Compound	Space group	Method	Band center of the strongest IR absorption [cm^-1]	Integrated intensity of the strongest infrared absorption band [km/mol]	sum of infrared (IR) band intensities [km/mol]	Highest polar LO phonon frequency [cm^-1]
MoCl3	P-31c	r2SCAN+U+rVV10 and HSE06	288	357	517	342
columbite MnNb2O6	-	r2SCAN+U and HSE06	682	1700	11820	874
HgBeSe2	I-42d	r2SCAN	466	781	1525	496
Ag2InGaTe2Se2	C2	r2SCAN+rVV10 and r2SCAN	228	214	1134	241
Ba8CaB6N12	Pm-3m	r2SCAN	1615	9634	24617	1739
CaLaCrSnO6	Pc	r2SCAN+U and HSE06	397	927	8702	718
AgSb2F12	P-1	r2SCAN+rVV10 and HSE06	472	466	3048	721
LaAuO3	Pbcm	r2SCAN	562	1111	3277	682
Cs2PtH4	P42/mnm	r2SCAN	1652	1764	3713	1707
BaCaCdSb2	Cmc21	r2SCAN+rVV10 and r2SCAN	148	210	1055	219
Sr2YCu2FeO7	Ima2	r2SCAN+U and HSE06	610	967	8407	708
Sr2ScGaSe5	Cmc21	r2SCAN+rVV10 and r2SCAN	178	767	2540	301
LaV(PO4)2	C2	r2SCAN+U and HSE06	1075	2418	11003	1207
Ca3Cr2O8	C2	r2SCAN+U and HSE06	879	1765	10313	983
Hf2Se3S	P-3m1	r2SCAN+rVV10 and r2SCAN	109	1971	2663	297
Zn3(BO3)2	P-1	r2SCAN	1247	2124	7475	1397
CaZn2Si2O7·H2O	Aea2	r2SCAN	939	1167	10209	3498
SrAu2F8	I422	r2SCAN	576	676	1793	633
Ba3P3N7	P2/c	r2SCAN	880	3032	15852	1150
Zn4MnTe4Se	I-4	r2SCAN+rVV10 and PBEsol+U	177	441	1442	220
monoclinic Na3ScF6	-	r2SCAN	458	468	2366	590
post-perovskite MgGeO3	Cmcm	r2SCAN	380	1316	3661	783
Ag2MnSiS4	I-42m	r2SCAN and HSE06	477	1296	2637	527
BaGeN2	Cmce	r2SCAN	749	871	4012	880
Co3Al2Si3O12	Ia-3d	r2SCAN+U and HSE06	873	3736	14992	1036
Gd2Zn(SO4)2(TeO3)2	P-1	r2SCAN and HSE06	1164	2344	14665	1229
double perovskite Sr2MgWO6	I4/m	r2SCAN	295	2844	9442	766
indium β-alumina (InAl11O17)	-	r2SCAN	600	3259	21909	1043
BaAlGeH	P3m1	r2SCAN	852	3859	7377	1380
C6H12MnN8O2	C2/c	r2SCAN+rVV10 and HSE06	2127	4387	17326	3381
SrBiO2Cl	Cmcm	r2SCAN	325	1245	2763	597
Gd5Lu3O12	I212121	r2SCAN and HSE06	293	2053	15879	604